First-principles data

CaAu₄Ga₂ (I4/mmm, #139) by DFT (r2SCAN) -> closest Ga–Ga contact distance 2.69 Å, closest Au–Au contact distance 2.79 Å, shortest Ca–Au distance 2.95 Å
CeAmV₂O₈ (I4̄m2, #119) by r2SCAN+U -> net magnetic moment μ 0.58 μ_B/atom
DyPdZn (P6̄2m, #189) by DFT (r2SCAN) -> ΔHf -0.79 eV per atom
MgCdO₂ (R3m, #160) by DFT (r2SCAN) -> density-of-states mass of conduction electrons 0.25 m0, effective density of states in the conduction band at 300 K 3.2e+18 per cm³, hole mass 2.3 m0, density of states effective mass of holes 5.6 m0, effective density of states in the valence band at 300 K 3.4e+20 per cm³, E(VB) − E(VB−1) 0.00 eV
NiMnTe6 (R-3) by DFT (r2SCAN) -> ΔHf -0.09 eV per atom
FeSc₂SnO₆ (P1, #1) by r2SCAN+U -> stiffness coefficient c11 297 GPa, stiffness coefficient c12 158 GPa, stiffness coefficient c13 125 GPa, stiffness coefficient c22 281 GPa, stiffness coefficient c23 118 GPa, stiffness coefficient c33 241 GPa
Cs₂SrInSb₂ (Ibam, #72) by r2SCAN+rVV10 -> CIELAB lightness L* 63, colour parameter a* -1, b* 0.00, CIELAB chroma 1
Mn₂Co (Imma, #74) by DFT (r2SCAN) -> bulk modulus B0 123 GPa